Relaxed structures from a DFT study of the aqueous oxidation of the Si-Si bond of Si(OH)3-SiH2CH3 (a cluster model of carbon-doped silicon) by HO2⁻; 3 further explicit waters, multistep oxidation

They can include metastable forms and fragments. Learned potentials proposed many of the starting structures.

The reactants' complex (1 C, 15 H, 8 O and 2 Si atoms, charge -1, singlet), relaxed in B3LYP-D4 in a continuum of water:
26
pbc="F F F"
C 0.689 -0.354 2.717
Si 2.021 -0.203 1.396
Si 1.219 0.807 -0.569
O 2.511 1.21 -1.552
O 0.104 -0.081 -1.308
O 0.622 2.316 -0.188
O -2.16 1.161 -1.596
O -2.133 1.921 -0.366
O -2.707 -0.069 1.325
O 0.683 -1.377 -3.561
O -1.232 -1.935 0.006
H 0.253 0.634 2.936
H -0.12 -1.014 2.371
H 1.099 -0.767 3.653
H 3.161 0.595 1.942
H 2.58 -1.557 1.099
H 3.077 0.48 -1.846
H -1.272 0.661 -1.556
H -0.361 2.336 -0.146
H -2.379 1.232 0.321
H -2.266 0.064 2.178
H -2.201 -0.806 0.89
H 0.476 -0.866 -2.727
H 0.779 -0.7 -4.246
H -0.692 -1.268 -0.519
H -1.752 -2.418 -0.653

The products' complex (1 C, 15 H, 8 O and 2 Si atoms, charge -1, singlet), relaxed in B3LYP-D4 in a continuum of water:
26
pbc="F F F"
C 0.201 -2.321 -1.013
Si -1.453 -1.659 -0.48
Si -0.727 1.315 0.12
O -0.857 2.513 -1.006
O 0.767 0.944 0.528
O -1.65 1.891 1.366
O 2.433 0.539 -1.427
O -1.513 -0.015 -0.492
O 0.964 2.161 -3.044
O -1.551 -0.022 3.368
O 0.965 -0.687 2.547
H 0.163 -3.422 -1.073
H 0.988 -2.04 -0.297
H 0.476 -1.93 -2.007
H -2.519 -2.132 -1.403
H -1.784 -2.156 0.885
H -0.231 2.45 -1.768
H 1.648 -0.345 3.143
H -1.704 1.272 2.133
H 2.341 -0.389 -1.688
H 1.581 1.566 -2.541
H 1.483 2.956 -3.241
H -2.129 -0.761 3.125
H -0.635 -0.336 3.151
H 0.946 -0.046 1.758
H 1.795 0.657 -0.643

An intermediate (1 C, 15 H, 8 O and 2 Si atoms, charge -1, singlet), relaxed in B3LYP-D4 in a continuum of water:
26
pbc="F F F"
C 2.699 -2 1.448
Si 1.19 -0.905 1.747
Si -0.459 -1.34 0.107
O -1.109 -2.617 1.116
O -1.895 -0.418 0.037
O -0.295 -2.383 -1.218
O 0.452 -0.008 -0.81
O 0.194 0.107 -2.254
O -2.201 1.376 -1.97
O -1.363 3.785 -0.849
O 0.974 2.551 -0.218
H 2.409 -3.063 1.455
H 3.472 -1.849 2.219
H 3.145 -1.777 0.465
H 1.653 0.515 1.81
H 0.67 -1.198 3.12
H -1.663 -3.255 0.641
H -2.642 -0.848 0.477
H -0.042 -1.887 -2.016
H -0.656 0.625 -2.279
H -1.981 2.258 -1.589
H -2.243 0.771 -1.19
H -0.506 3.394 -0.538
H -1.858 3.985 -0.04
H 0.783 1.585 -0.375
H 1.272 2.597 0.703
